Within ωB97X-D3(BJ), gaseous PtCl⁻ (singlet, anion of: platinum monochloride) is found to have a Pt-Cl distance of 2.215 Å.
Within ωB97X-D3(BJ), gaseous PtCl2(CO)2⁺ (doublet, cation of: dicarbonyldichloroplatinum) is found to have a Pt-Cl distance (center to ligand) of 2.214 Å, a Pt-C distance (center to ligand) of 1.987 Å, a C-Pt-C angle of 180 degrees, a C-Pt-Cl angle of 90 degrees and a Cl-Pt-Cl angle of 180 degrees.
gaseous PtCl⁺ (triplet, cation of: platinum monochloride) was studied in ωB97X-D3(BJ), where its Pt-Cl distance equals 2.130 Å.
Within ωB97X-D3(BJ), the reactant-side complex (gas-phase protolysis, PtCl2(CO)2 + HCOOH → Pt(HCOO)Cl(CO)2 + HCl) (singlet) is found to have a Pt-Cl distance (bond that the reaction breaks) of 2.30 Å, a Pt-Cl Mayer bond order (bond that the reaction breaks) of 0.73, a H-O distance (bond that the reaction breaks) of 0.99 Å, a H-O Mayer bond order (bond that the reaction breaks) of 0.90, a Pt-O distance (bond that the reaction forms) of 3.23 Å and a Pt-O Mayer bond order (bond that the reaction forms) of 0.04.
Within ωB97X-D3(BJ), the homogeneous gas reaction in which PtCl2(CO)2 and SiH2I2 swap ligands to yield PtClI(CO)2 and SiH2ClI is found to have a Pt-Cl distance (reacting bond in the first reactant) of 2.28 Å, a Pt-Cl Mayer bond order (reacting bond in the first reactant) of 0.81, a Hirshfeld charge on the Pt in the first reactant of 0.33 e, a Si-I distance (reacting bond in the second reactant) of 2.41 Å, a Si-I Mayer bond order (reacting bond in the second reactant) of 1.18 and a Hirshfeld charge on the Si in the second reactant of 0.24 e.
Within ωB97X-D3(BJ), the transition state for the gas-phase ligand-exchange reaction PtCl2(CO)2 + SiH2Cl2 → PtHCl(CO)2 + SiHCl3 (singlet path) is found to have a Pt-Cl distance (breaking bond) of 2.58 Å, a Pt-Cl Mayer bond order (breaking bond) of 0.36, a Si-H distance (breaking bond) of 1.59 Å, a Si-H Mayer bond order (breaking bond) of 0.59, a Pt-H distance (forming bond) of 1.76 Å and a Pt-H Mayer bond order (forming bond) of 0.32.